DFT results

| crystal | symmetry | case | functional | result | measured |
|---|---|---|---|---|---|
| zinc-blende cadmium monosulfide | F-43m, no. 216 | - | PBE0 | calculated smallest valence-to-conduction band gap at the same k-point 2.856 eV | band gap = 2.42 eV (sphalerite, 298 K) |
| B2 MgAg | Pm-3m, no. 221 | at a pressure of 5 GPa | r²SCAN | density of states within about 0.2 eV of the Fermi energy 0.255 states/eV per atom; avg. Fermi velocity v_F 13.38 10⁵ m/s | - |
| NiCu2Al | P2/m, no. 10 | - | GGA-PBEsol | ΔE_f -0.25 eV/atom | - |
| YSc2GaN4 | Cmmm, no. 65 | - | PBE0 | calculated VBM–CBM gap 2.26 eV | - |
| KF (potassium fluoride) | Fm-3m, no. 225 | - | GW (G0W0 from PBE) | calculated VBM–CBM gap 9.82 eV | band gap = 10.9 eV |
| BaHI (barium hydride iodide) | P4/nmm, no. 129 | keeping the BaFI lattice | GGA-PBEsol | calculated VBM–CBM gap 2.41 eV | - |
| rutile magnesium difluoride | P4_2/mnm, no. 136 | at a pressure of 4 GPa | GGA-PBEsol | reciprocal of the direction-averaged inverse hole effective mass 2.849 m_e | - |
| anatase (titanium(IV) oxide) | - | - | r²SCAN | effective mass of electrons 0.62 m_e | electron mass = 1 m_e (anatase, approximate) |